Simulation summary

At the PET-OMat-S (machine-learned potential) level, SrCa2Au (P4mm) shows a bulk elastic modulus of 21 GPa.
At the PET-OMAD-S (machine-learned potential) level, Ca2AgCuS4 (C2/m) shows a bulk elastic modulus of 53 GPa.
According to PET-MAD-S 1.6 (machine-learned potential), Ti3Zn6SiGe2 (C2/m) has a bulk elastic modulus of 107 GPa.
At the DFT (PBEsol) level, MgCdZnO3 (P63mc, hexagonal) shows a bulk elastic modulus of 117 GPa.
At the DFT-LDA level, Cs2KRuH6 (Fm-3m, cubic) shows a bulk elastic modulus of 27 GPa.
According to DFT (PBEsol), BaIn2H2 (P-3m1, trigonal) has a bulk elastic modulus of 38 GPa.
At the DFT (PBEsol) level, Co2Ga2Ge (P-3m1) shows a bulk elastic modulus of 164 GPa.
At the DFT (PBEsol) level, Ga6N2P2BiSb (P1, triclinic) shows a bulk elastic modulus of 81 GPa.
According to HSE06 hybrid DFT, TaNbPd2 (P4/mmm, tetragonal) has a bulk elastic modulus of 215 GPa.
According to SevenNet-l3i5 (machine-learned potential), Fe4RuIrAl6 (I4/mmm) has a bulk elastic modulus of 214 GPa.
At the DFT (PBEsol) level, ScTaO4 (P21/c) shows a bulk elastic modulus of 208 GPa.
At the SevenNet-l3i5 (machine-learned potential) level, TaNbCo (Fmmm, orthorhombic) shows a bulk elastic modulus of 216 GPa.
At the DFT (PBEsol) level, Pd4CuIn (P3m1, trigonal) shows a bulk elastic modulus of 158 GPa.
According to SevenNet-l3i5+D3(BJ) (machine-learned potential), Al4NAs2Sb (I-4, tetragonal) has a bulk elastic modulus of 97 GPa.
According to SevenNet-l3i5 (machine-learned potential), Pb3W2N6 (I4/mmm) has a bulk elastic modulus of 111 GPa.
According to PET-OMat-S (machine-learned potential), Zn2PBr (I-42d, tetragonal) has a bulk elastic modulus of 38 GPa.